Within r²SCAN+U, CaY8Ni3F32 (C2/m, no. 12) (remark: the magnetic order is undecided) is found to have a largest local moment of 1.74 Bohr magnetons, a volume magnetization μ0M of 0.04 T and an energy gain of the FM state over the most stable alternative spin configuration of 0.0 meV per magnetic atom.
HfNb5C6 (C2/m) was studied in r²SCAN, where its adsorption energy E_ads of H at the r2SCAN level equals 0.22 eV, its adsorption energy E_ads of Cl at the r2SCAN level equals -1.67 eV and its r2SCAN adsorption energy of H relative to that of Cl equals 1.89 eV.
ScIn7Al24P32 (P-43m, no. 215) was studied in HSE06 with spin-orbit coupling, where its Rashba-like share of the spin pattern at the bottom of the conduction band (HSE06 hybrid functional) equals 0.00 %, its HSE06 VBM valley splitting equals 0.000 meV and its HSE06+SOC band gap indirectness (E_dir − Eg) equals 0.00 eV.
Ti5WC6 (C2/m, no. 12) was studied in r²SCAN, where its cell volume per atom equals 10.1 Å³ per atom.
ordered ZnSn0.5Ge0.5As2 (I-4, no. 82) was studied in r²SCAN+rVV10, where its shear modulus G equals 39 GPa and its Young modulus equals 99 GPa.
the (0001) V5CAs3 surface (P6_3/mcm, no. 193) was studied in the study of adsorption in BEEF-vdW (on RPBE's structures), where its Bayesian error estimate for the CO adsorption energy (BEEF-vdW) equals 0.15 eV.
ordered MgIn0.125Al1.875GeN4 (I-4, no. 82) was studied in r²SCANh, where its cell volume per atom equals 11.1 Å³ per atom.
Sr4Hg3Sb (I4/mmm) was studied in r²SCAN, where its compression modulus equals 34 GPa.
the (001) Th2Si3 surface (Imm2, no. 44) was studied in r²SCAN (remark: on the Th side of (001), with the saddle 0.07 eV below the gas), where its H2 dissociation barrier starting from the gas-phase molecule at the r2SCAN level equals 0 eV.
Ag2ZrF7 (P2_1/c, no. 14) was studied in r²SCAN+rVV10, where its density equals 5.79 g/cm³, its formation energy with respect to competing phases equals 31 meV/atom and its E_coh equals 4.53 eV per atom.
BaGe2O5 (Cmce, no. 64) (ion: O, by: vacancy, directions: 3) was studied in a learned potential (on structures that it relaxed and DFT didn't), where its O vacancy migration barrier for 3D diffusion (machine-learning potential) equals 2.72 eV.
YNiGe2 (Cmcm, no. 63) was studied in GGA-PBEsol, where its enthalpy of formation equals -0.78 eV per atom.